La6FeBi2 [Fm-3m] by r2SCAN+rVV10 => partial DOS of La 5d states at EF per eV and La atom 0.65, partial DOS of La 4f states at EF per eV and La atom 0.085, partial DOS of Fe 3d states at EF per eV and Fe atom 0.20, partial DOS of Bi 6s states at EF per eV and Bi atom 0.009, partial DOS of Bi 6p states at EF per eV and Bi atom 0.089
In8Cu4La [I4/mmm] by DFT (r2SCAN) => partial DOS of La 5d states at EF per eV and La atom 0.56, partial DOS of La 4f states at EF per eV and La atom 0.20, partial DOS of Cu 3d states at EF per eV and Cu atom 0.091, partial DOS of In 5s states at EF per eV and In atom 0.12, partial DOS of In 5p states at EF per eV and In atom 0.22
GaRuSc2 [P4/mmm] by DFT (r2SCAN) => partial DOS of Sc 3d states at EF per eV and Sc atom 0.46, partial DOS of Ru 4d states at EF per eV and Ru atom 0.26, partial DOS of Ga 4s states at EF per eV and Ga atom 0.025, partial DOS of Ga 4p states at EF per eV and Ga atom 0.27
Sn2Pt3Sr [P6/mmm] by DFT (r2SCAN) => partial DOS of Sr 4d states at EF per eV and Sr atom 0.50, partial DOS of Pt 5d states at EF per eV and Pt atom 0.68, partial DOS of Sn 5s states at EF per eV and Sn atom 0.091, partial DOS of Sn 5p states at EF per eV and Sn atom 0.55
InPdBa4 [P21/m] by DFT (r2SCAN) => partial DOS of Ba 5d states at EF per eV and Ba atom 0.91, partial DOS of Pd 4d states at EF per eV and Pd atom 0.11, partial DOS of In 5s states at EF per eV and In atom 0.045, partial DOS of In 5p states at EF per eV and In atom 0.87
PdPtSb [P4/nmm] by DFT (r2SCAN) => partial DOS of Pd 4d states at EF per eV and Pd atom 0.41, partial DOS of Pt 5d states at EF per eV and Pt atom 0.65, partial DOS of Sb 5s states at EF per eV and Sb atom 0.099, partial DOS of Sb 5p states at EF per eV and Sb atom 0.68
Ce2Rb5Br12 [C2/m] by r2SCAN+U => partial DOS of Ce 5d states at EF per eV and Ce atom 0.024, partial DOS of Ce 4f states at EF per eV and Ce atom 3.59, partial DOS of Br 4p states at EF per eV and Br atom 0.15
GaLa4PS2 [P2/m] by r2SCAN+rVV10 => partial DOS of La 5d states at EF per eV and La atom 0.34, partial DOS of La 4f states at EF per eV and La atom 0.051, partial DOS of Ga 4s states at EF per eV and Ga atom 0.001, partial DOS of Ga 4p states at EF per eV and Ga atom 0.62, partial DOS of P 3p states at EF per eV and P atom 0.056, partial DOS of S 3p states at EF per eV and S atom 0.048
MgScCa [P4/nmm] by DFT (r2SCAN) => partial DOS of Ca 3d states at EF per eV and Ca atom 0.48, partial DOS of Sc 3d states at EF per eV and Sc atom 0.78
Hf3Co2IrGa3 [P-62m] by DFT (r2SCAN) => partial DOS of Hf 5d states at EF per eV and Hf atom 0.67, partial DOS of Co 3d states at EF per eV and Co atom 0.73, partial DOS of Ir 5d states at EF per eV and Ir atom 0.51, partial DOS of Ga 4s states at EF per eV and Ga atom 0.019, partial DOS of Ga 4p states at EF per eV and Ga atom 0.52
VNiIr6 [Fmmm] by DFT (r2SCAN) => partial DOS of V 3d states at EF per eV and V atom 1.01, partial DOS of Ni 3d states at EF per eV and Ni atom 1.01, partial DOS of Ir 5d states at EF per eV and Ir atom 0.78
Sn3Ru4Ti [I4/mmm] by DFT (r2SCAN) => partial DOS of Ti 3d states at EF per eV and Ti atom 0.18, partial DOS of Ru 4d states at EF per eV and Ru atom 0.13, partial DOS of Sn 5s states at EF per eV and Sn atom 0.039, partial DOS of Sn 5p states at EF per eV and Sn atom 0.038
MgRh5Ga4 [P4/mmm] by DFT (r2SCAN) => partial DOS of Rh 4d states at EF per eV and Rh atom 0.24, partial DOS of Ga 4s states at EF per eV and Ga atom 0.027, partial DOS of Ga 4p states at EF per eV and Ga atom 0.095
Zn17Sc2 [R-3m] by DFT (r2SCAN) => partial DOS of Sc 3d states at EF per eV and Sc atom 0.82, partial DOS of Zn 3d states at EF per eV and Zn atom 0.006
Ga5Cu2Ca [Immm] by DFT (r2SCAN) => partial DOS of Ca 3d states at EF per eV and Ca atom 0.21, partial DOS of Cu 3d states at EF per eV and Cu atom 0.082, partial DOS of Ga 4s states at EF per eV and Ga atom 0.071, partial DOS of Ga 4p states at EF per eV and Ga atom 0.22
Ag2Zr3Hf [P4mm] by DFT (r2SCAN) => partial DOS of Hf 5d states at EF per eV and Hf atom 0.38, partial DOS of Zr 4d states at EF per eV and Zr atom 0.46, partial DOS of Ag 4d states at EF per eV and Ag atom 0.032